Simulation summary

Compound & Symmetry & Method & Remark & Average volume per atom [Å^3/atom] \\
\hline
Y2Rh3Zn & R-3m & r²SCAN & - & 17.6 \\
manganese gold nitride Mn3AuN & No. 221 & PBEsol & not the ground state & 12.0 \\